Computed values

## Mg4Zr4ZnCd (Cmmm)
DFT (LDA) results
D(E) averaged from about 0.4 eV below to about 0.4 eV above EF: 0.838 states/eV per atom

## PuOsB4 (No. 65), neutral missing Pu atom (VPu), relative to the pure elements, supercell of 24 atoms
MACE-MPA-0 (machine-learned potential) results
remark: not the ground state
defect formation energy: 4.82 eV

## Ru6Al5P (No. 71), neutral Al-on-Ru antisite (AlRu) (next to 6 Al, 2 P and 6 Ru), relative to the pure elements, supercell of 24 atoms
optB88-vdW results
remark: doubtful: it includes the strain energy of another functional's geometry
defect formation energy: 0.09 eV

## YNb2O6 (No. 12)
SevenNet-0 (machine-learned potential) results
atomic volume: 14.0 Å^3/atom

## La2RhAu3Zn4 (P-4m2), neutral La-on-Au antisite (4-fold site), 30-atom cell
BEEF-vdW results
D(E) averaged from about 0.4 eV below to about 0.4 eV above EF: 0.633 states/eV per atom

## NaFeO6I (P312), (11-20) surface, 10.0 Å film
DFT-r2SCAN results
maximum atom-resolved spin moment: 3.401 Bohr magnetons

## ZrAg4, (001) film, ≈14-Å-thick layer, film plane {110} in the underlying cubic frame, outermost Ag exchanged for Cu
DFT-r2SCAN results
calculated VBM–CBM gap: 0.00 eV

## ZrW2O8, sheet
optPBE-vdW results
electron affinity: 5.41 eV

## Y3Au2Al3 (No. 189)
r2SCAN-L results
D(E) averaged from about 0.4 eV below to about 0.4 eV above EF: 0.614 states/eV per atom

## Co2AgCu (No. 139)
DFT-PBEsol results
lowest q = 0 optical phonon frequency ν_opt (minus sign if imaginary): 136.3 cm-1

## MgLaCuAs2 (No. 156)
DFT-HSE06 results
calculated VBM–CBM gap: 1.03 eV

## scheelite-type LuVO4 (No. 88)
DD-r2SCANH results
calculated largest Eg near the Fermi energy: 4.769 eV
calculated E_LUMO − E_HOMO: 4.769 eV
lab value: LuVO4 (I41/amd): band gap = 3.8 eV (single crystal)

## Cs2Ni3Te4 (No. 69), (110) face, 5.7 Å thick layer
DFT-r2SCAN results
surface energy per unit area: 0.51 J/m^2

## ordered In0.25Ga0.75As0.5Sb0.5 (No. 25), neutral interstitial In (In_i), relative to the pure elements, supercell of 32 atoms
DFT-PBEsol results
defect formation energy: 2.15 eV

## Pb3Se2Te (P2/m)
DFT-r2SCAN results
unit-cell edge length a: 7.717 Å
cell length b: 4.458 Å
lattice parameter c: 10.92 Å

## ordered Cd0.6Zn0.4Se0.2Te0.8 (No. 160), (11-20) face, 4.4 Å thick layer
DFT (LDA) results
calculated VBM–CBM gap: 1.94 eV